Calculations on AgZnPS4 [I-4] (at 600 K) with r2SCAN meta-GGA yield a phonon thermal conductivity along the a axis of 0.87 W/(m K), a κL along b of 0.87 W/(m K) and a lattice thermal conductivity along [001] of 0.89 W/(m K).

With r2SCAN meta-GGA, we obtain for barium antimonate [P-31m, no. 162] an ε(0) of 9.3.